Simulation summary

| formula | symmetry | case | functional | result |
|---|---|---|---|---|
| H₅KNa₂Zn | Immm | (001)-plane biaxial strain: -1% | DFT-PBEsol | V/N 12.5 Å³/atom |
| Al₃PtSn₂Y₃ | P6̄2m | - | DFT-PBEsol | room-temperature resistivity 55.8 μΩ·cm |
| Sr2NiCuAs2 | P-6m2 | - | DFT-HSE06 | bulk elastic modulus 66 GPa |
| AgCu₇ | P4/mmm | - | DFT-PBEsol | c33 185.4 GPa; c44 87.53 GPa; isotropic Poisson ratio (VRH) 0.344; polycrystalline longitudinal elastic wave velocity v_l 4.944 km/s; shear sound speed (polycrystalline) 2.410 km/s; θ_D from elastic constants 351.9 K |